Calculated properties

C2NbMo3 (space group P-3m1, #164)
functional: PET-MAD-S 1.6 (machine-learned potential)
energy of formation: -0.24 eV/atom

LiIr2 (space group Fd-3m, #227)
functional: r²SCAN
energy of formation: 0.09 eV/atom

Mg2Sc2Cu3Zn (space group P-4m2)
functional: r²SCAN
energy of formation: -0.24 eV/atom

Lu2Sc3AgSe8 (space group R3m, #160)
functional: r²SCAN
energy of formation: -1.78 eV/atom

Sn2TiTe6 (space group C2/m, #12)
functional: rVV10
energy of formation: -0.26 eV/atom

In2Ga4PSb5 (space group P3m1, #156)
functional: WC
energy of formation: -0.10 eV/atom

Ba2IrPdO6 (space group Fm-3m, #225)
functional: LDA
remark: not the ground state; doubtful: it includes the strain energy of another functional's geometry
energy of formation: -1.91 eV/atom

Sr4CoCuAg2N2 (space group I4/mmm)
functional: SevenNet-l3i5 (machine-learned potential)
energy of formation: -0.35 eV/atom

SiC3O8 (space group C2, #5)
functional: PBEsol
energy of formation: -1.42 eV/atom

LaYAgAl (space group P4mm, #99)
functional: PBEsol
energy of formation: -0.35 eV/atom

PdGeS4 (space group P2/m)
functional: vdW-DF-cx
energy of formation: -0.44 eV/atom

Rb2SnBrCl3I2 (space group Fmm2)
functional: SevenNet-0 (machine-learned potential)
energy of formation: -1.34 eV/atom